Simulation summary

HSE06 ΔSCF on r²SCAN+rVV10 geometries predicts that a surface Hf atom (bonded to 6 O, and to Cl of the adsorbate; 1.3 Å below the adsorbate-free surface's top heavy atom; one of 2 alike) beside intact adsorbed BCl3 on bare monoclinic HfO2(-111) (coverage 0.76 per nm²) (remark: its lab check passed, but had no case like this; less sure for a transition metal in a compound) has a core-level Hf 4f7/2 binding-energy shift (relative to the substrate's own line) of 0.15 eV.